r2SCAN gives a Ta atom occupying a Hf lattice site in monoclinic HfO₂ in #14 (net spin moment: 1 μB for charge 0, 2 μB for charge -1) (remark: this method missed its lab check) a (−/0) thermodynamic transition level above the valence band edge of 4.34 eV and a (−/0) thermodynamic transition level below the conduction band edge of 0.25 eV.

DD-RSH-CAM predicts that interstitial Ni in Si₂ON₂ in #36 (remark: a lower state may be missing; less sure for a partly filled d or f shell; the host's gap may be too wide; this method missed its lab check) has a (+/2+) thermodynamic transition level above the valence band edge of 3.29 eV, a (+/2+) thermodynamic transition level below the conduction band edge of 4.82 eV, a (−/+) thermodynamic transition level above the valence band edge of 6.10 eV, a (−/+) thermodynamic transition level below the conduction band edge of 2.01 eV, a (2−/−) thermodynamic transition level above the valence band edge of 7.24 eV and a (2−/−) thermodynamic transition level below the conduction band edge of 0.87 eV.

DD-r²SCAN predicts that a N atom occupying a Si lattice site in zincblende Si₀.₅Ge₀.₅ in #216 (alloy with ordered site occupancy, spin-only moment 1 μ_B at charge state 0, 0 μ_B at charge state -1, higher-energy metastable configuration at charge state -1) (remark: the same atoms are lower as another defect) has a (−/0) thermodynamic transition level above the valence band edge of 0.81 eV and a (−/0) thermodynamic transition level below the conduction band edge of 0.29 eV.

DD-RSH-CAM + a hydrogenic model with r²SCAN's band mass gives interstitial Li in beta-Ga₂O₃ in #12 (remark: a lower state may be missing; the host's gap may be too wide; this method missed its lab check) a (0/+) thermodynamic transition level above the valence band edge of 5.71 eV and a (0/+) thermodynamic transition level below the conduction band edge of 0.03 eV.